Computed values

PBE run on Sn2Si4CGe5 in Cm, at 2 GPa finished: density of states N(E) averaged over approximately EF ± 0.4 eV = 0.133 states/eV per atom
PBEsol run on Pb2CGe in Cm, (100) in-plane biaxial strain of -3%, no out-of-plane cell relaxation (remark: doubtful) finished: density of states N(E) averaged over approximately EF ± 0.4 eV = 0.324 states/eV per atom, E_strained − E_unstrained = 16.31 meV/atom
r2SCAN run on Cu5In3O4 in Cm, 1.5 GPa (remark: doubtful) finished: density of states N(E) averaged over approximately EF ± 0.4 eV = 0.179 states/eV per atom
r2SCAN run on ZrMo3Fe3Si6 in Cmm2 (remark: not the ground state) finished: density of states N(E) averaged over approximately EF ± 0.4 eV = 0.460 states/eV per atom, spin polarization around the Fermi energy = -18.24 %, maximum local spin moment = 2.494 μ_B
r2SCAN+D3(BJ) run on Pt2Se3Te in P-3m1, +2% biaxial strain in the (0001) plane finished: density of states N(E) averaged over approximately EF ± 0.4 eV = 0.276 states/eV per atom, E_strained − E_unstrained = 9.883 meV/atom, average in-plane stress (tensile positive) = 3.537 GPa
PBEsol run on Ta2VN3 in P3 finished: density of states N(E) averaged over approximately EF ± 0.4 eV = 0.181 states/eV per atom
LDA run on TiW3SSe7 in P3m1 finished: density of states N(E) averaged over approximately EF ± 0.4 eV = 0.190 states/eV per atom
PBE+D3(BJ) run on Pt3Ti2S2Se8 in P-3m1 finished: density of states N(E) averaged over approximately EF ± 0.4 eV = 0.335 states/eV per atom
WC run on RuNbS4 in P2_1/c, 5 GPa finished: density of states N(E) averaged over approximately EF ± 0.4 eV = 0.553 states/eV per atom
r2SCAN run on HfNb3O8 in C222 (remark: doubtful) finished: density of states N(E) averaged over approximately EF ± 0.4 eV = 0.386 states/eV per atom
PBE run on Ba2Au3Sb3O8 in R32 finished: density of states N(E) averaged over approximately EF ± 0.4 eV = 0.379 states/eV per atom
PBE run on HfTaC2 in C2/m (remark: doubtful) finished: density of states N(E) averaged over approximately EF ± 0.4 eV = 0.276 states/eV per atom
PBE run on Zr5CuSb3 in P63/mcm finished: density of states N(E) averaged over approximately EF ± 0.4 eV = 0.619 states/eV per atom
AM05 run on TiZr2HfSe8 in Pmm2 finished: density of states N(E) averaged over approximately EF ± 0.4 eV = 0.479 states/eV per atom, spin polarization around the Fermi energy = 26.94 %, maximum local spin moment = 0.502 μ_B
rev-vdW-DF2 run on AlBP2 in C2/m finished: density of states N(E) averaged over approximately EF ± 0.4 eV = 0.086 states/eV per atom
PBEsol run on VNbO4 in I41md, spins alternating (001) planes (remark: doubtful) finished: density of states N(E) averaged over approximately EF ± 0.4 eV = 0.536 states/eV per atom